a-Al2O3 with a surface OH coverage of 7.2 per nm², reaction Ru(dmpd)2 → Ru(dmpd)* + dmpd* (Ru(dmpd)2 = bis(2,4-dimethylpentadienyl)ruthenium), in-plane cell area 2.22 nm² by ωB97M-V//r2SCAN+rVV10 (remark: not checked against measurements; one patch of a glass that a learned potential made; other bonds change too; the slab has a lower form) -> reaction energy before product desorption, relative to the separated reactants, with the surface annealed 1.00 eV